Simulation summary

MoCoSi in F-43m, V substituting for Mo, 1 in 8 by PET-OMat-S (machine-learned potential) => substitution energy -1.2 eV